First-principles data

DFT (PBEsol) gives a Sc_Ca center in CaCH2O3Cl (space group #12) (site fraction 1/4) a net spin moment of the cell of 0.998 μB and a largest spin moment on one atom of 0.129 μB.